| formula | case | theory | remark | anharmonic frequency (Morse estimate) [cm-1] |
|---|---|---|---|---|
| a-SiO2 (4.1 OH/nm²) | band of the O-H stretch of weakly hydrogen-bonded OH bonded to Si (the lower in wavenumber of 2 such; one mode per cell) at the reacting site before the step O-H* + O-MoCl4* → (O)2MoCl3* + HCl (earlier: MoCl5 binds at O-H and loses Cl as HCl), cell area 1.5 nm² | r²SCAN+rVV10 | such values missed their lab check in r2SCAN+rVV10; one small patch, and a learned potential made the glass; rough for a hydrogen-bonded group | 3362 |